Computed values

a 3-atom Al cluster on bare GaAs(110), unreacted with the surface
functional: GGA-PBEsol
remark: the same calculation in r2SCAN+rVV10 missed its lab check; may include a change of the surface itself; an atom lies within the surface; the flat form isn't level
energy of the heaped or upright form less the flat-lying form: 0.55 eV